Simulation summary

At the PBEsol ΔSCF on r²SCAN+rVV10 geometries level, a surface Cu atom (bonded to O, and to Cl of the adsorbate; 0.7 Å below the adsorbate-free surface's top heavy atom) beside reacted SiH2Cl2 (split into ClH2Si (on Cu and O) and Cl (on Cu)) on bare Cu2O(111) (coverage 0.81 per nm²) (remark: its lab check passed, but had no case like this; another termination may be more stable; the surface is metastable, as it has a lower form; includes a rearrangement of the slab; other products may be lower; less sure for a transition metal in a compound) shows a Cu 2p3/2 chemical shift referenced to the substrate's own Cu 2p3/2 line of 0.32 eV.